First-principles data

r2SCAN+rVV10 gives La5Ge4(1 0 0) surface (Pnma) an E_vac − EF of 2.60 eV. DFT-r2SCAN predicts that the (1 3 1) surface plane of CaSnO3 (calcium tin oxide) (C2/m) has a surface formation energy of 0.72 J m⁻². DFT-r2SCAN gives YMn2Si2(0 0 1) surface (I4/mmm) an E_vac − EF of 2.88 eV. DFT-HSE06 gives X2-scandium oxyorthosilicate a computed bandgap of 6.43 eV. a search for hops corrected in HSE06 (with a learned potential, which alone relaxed some or all structures) predicts that Ga4Sb2O9 (Pbam) has a HSE06 migration barrier of interstitial Cu along the lowest-energy path of 1.138 eV. DFT-r2SCAN predicts that RbSc2Cl6 (C2/m) has a bulk modulus B of 19 GPa. DFT-r2SCAN predicts that Mo24InSi7 (Im-3) has a bulk modulus B of 259 GPa. DFT-r2SCAN gives the (211) surface of Ta3Al (Pm-3n) an E_vac − EF of 4.03 eV. RPA on RPBE's orbitals, for r2SCAN+rVV10's lowest face gives Mg2NCl (magnesium nitride chloride) (R-3m) a RPA surface energy of 0.50 J m⁻². r2SCAN+rVV10 gives A15-type V3Ge a bulk modulus B of 201 GPa. In experiments on it, the bulk modulus is 176.7 GPa (A15, 4 K, adiabatic). HSE06 with spin-orbit coupling where it matters, over all directions predicts that InGa3N4 (P-43m) has an electron effective mass of 0.17 m_e. DFT-r2SCAN predicts that Sc3SbS (C2/c) has a computed bandgap of 0.00 eV. DFT-r2SCAN gives AcBi3S6 (P21/m) a ρ of 6.37 g/cc, a decomposition energy (negative if stable) of -13 meV per atom and a cohesive energy per atom of 3.76 eV per atom. DFT-r2SCAN gives TiTaSi (Fddd) an average volume per atom of 15.8 Å^3/atom. r2SCANh gives CuGeAsTe (Pca21) an average volume per atom of 24.1 Å^3/atom. r2SCAN+rVV10 predicts that HgGaSbTe(11-20) surface (R3m) has a surface formation energy of 0.41 J m⁻². DFT-HSE06 predicts that Hf2O(PO4)2 (Cmce) has a computed minimum vertical gap between the valence and conduction bands of 6.89 eV and a computed band gap with SOC of 6.71 eV. HSE06+D3 predicts that Pd8SnSe15O40 (P1) has an average volume per atom of 14.0 Å^3/atom. DFT-r2SCAN predicts that Mo3CoB3(1 3 0) surface (Cmcm) (no spin) has a surface formation energy of 3.12 J m⁻². DFT-HSE06 gives Mg3Al2Se6 (R3) a computed minimum vertical gap between the valence and conduction bands of 3.19 eV and a computed band gap with SOC of 3.12 eV. r2SCAN+rVV10 gives RbTb2Ag3Te5(1 3 0) surface (Cmcm) a surface formation energy of 0.42 J m⁻². DFT-r2SCAN gives the (1 0 0) surface plane of Nb2O3 (niobium sesquioxide) (C2/c) an E_vac − EF of 4.10 eV. r2SCAN+rVV10 predicts that HfZr2N2 (P-3m1) has a formation enthalpy of -1.61 eV per atom. DD-r2SCANH with spin-orbit coupling gives CuGaOSe (P21/c) a computed bandgap of 1.52 eV. DFT-r2SCAN gives Ti6Ga2P (P-62m) a formation enthalpy of -0.71 eV per atom. DFT-r2SCAN predicts that Ru3Ge (P4/mmm) has a ρ of 11.49 g/cc, a decomposition energy (negative if stable) of 174 meV per atom, a cohesive energy per atom of 5.64 eV per atom and a DOS at the Fermi level of 0.64 per eV per atom. DFT-r2SCAN predicts that BaAg3F6(0 0 1) surface (Cmmm) has a surface formation energy of 0.29 J m⁻². r2SCAN+rVV10 gives LaCCl (C2/m) an average volume per atom of 23.1 Å^3/atom. DFT-HSE06 predicts that Ba3ZrNb2O9 (P63/mmc) has a net magnetic moment μ of 0.00 μB per atom. DFT-r2SCAN gives the (111) surface of FeNi7 (Fm-3m) (remark: on the FeNi3 side of (111), C next to Ni, O to Fe and Ni) a CO2 dissociation barrier relative to the adsorbed molecule at the r2SCAN level of 0.37 eV and a DFT-r2SCAN reaction barrier for CO2 dissociation starting from the free molecule and clean surface of 0.207 eV. DFT-r2SCAN predicts that Mn4N3 (P4/mmm) has a ρ of 6.12 g/cc, a decomposition energy (negative if stable) of 17 meV per atom, a cohesive energy per atom of 4.46 eV per atom and a DOS at the Fermi level of 0.32 per eV per atom. r2SCAN+rVV10 gives AgCuCdSiSe4 (I-4) a computed bandgap of 0.66 eV.